tetragonal CuAgI2 [P-4m2, #115] / GGA-PBE (remark: doubtful: the cell and its end members may not have kept one structure) / energy relative to the composition-weighted average of CuI and AgI in their F-43m forms 8.576 meV atom⁻¹